First-principles data

Crystal, Symmetry, System, measured, Method, Remark, Result
YBiTe3, No. 166, -, -, HSE06, -, computed band gap 1.40 eV
Na3Ni10O20, No. 2, -, -, r2SCAN+rVV10, -, computed minimum direct energy gap 0.35 eV
LaFe5O12, P-31m, -, -, r²SCAN, -, theoretical density 5.37 g cm⁻³; E_compound − E_competing phases 14 meV/atom
KMnFeP2, No. 67, -, -, r2SCAN+rVV10, -, volume 20.2 Å³/atom
(01-11) delta-Ni2Al3 surface, -, spin-paired calculation, -, r²SCAN, -, E_vac − EF 4.42 eV
Ba4Cu3MoO12, No. 12, -, -, r²SCAN, -, formation energy -1.99 eV per atom
BaBeTiO4, P63, -, -, r²SCAN, -, magnetic moment 0.00 μB/atom
Mg3PoSe2, No. 44, -, -, HSE06, -, computed minimum direct energy gap 2.15 eV
I2O3, No. 5, -, -, r2SCAN+rVV10, -, volume 20.0 Å³/atom
CoMnO2(OH)2, No. 6, -, -, r²SCAN, -, theoretical density 4.27 g cm⁻³; E_compound − E_competing phases 49 meV/atom; atomisation energy per atom 4.43 eV per atom
orthorhombic YbAlO3, -, -, -, HSE06, -, volume 10.0 Å³/atom
RbF, P63/mmc, -, "RbF (phase not stated): band gap 10.3 eV (single crystal, direct)", HSE06, -, computed band gap 7.56 eV
Mn2OICl, No. 107, -, -, a study of an altermagnet's splitting in HSE06 (with r2SCAN's k-mesh correction), from a coarse k-mesh, average altermagnetic spin splitting (HSE06) 0.483 eV
Rb2NaBiBr6, No. 225, -, -, r2SCAN+rVV10, -, theoretical density 4.09 g cm⁻³; E_compound − E_competing phases 44 meV/atom; atomisation energy per atom 2.91 eV per atom
Ca2SnCl6, No. 148, -, -, G0W0 with the Bethe-Salpeter equation (from r2SCAN), -, computed optical energy gap from BSE on top of G0W0 4.81 eV; lowest direct exciton energy (G0W0+BSE) 4.81 eV; computed exciton binding energy Eb accounted for in the optical band gap 1.12 eV
AgHgI3, No. 9, temperature: 800, -, "PET-MAD, by classical dynamics at 300 K", -, linear thermal expansivity at 300 K by molecular dynamics using a universal machine-learned force field 39.1 10⁻⁶/K